[r²SCAN] Ru₂Al₃ in I4/mmm, migration of the argon interstitial, at the highest-energy saddle point for 3D diffusion, Ar coordinated by 4 Al and 2 Ru: minimum Ar-Al distance = 2.06 angstrom, minimum Ar-Ru distance = 2.45 angstrom, separation of the argon atom from the closest ideal Ar-neighboring aluminum lattice site = 1.38 angstrom, Ar hop length = 2.40 angstrom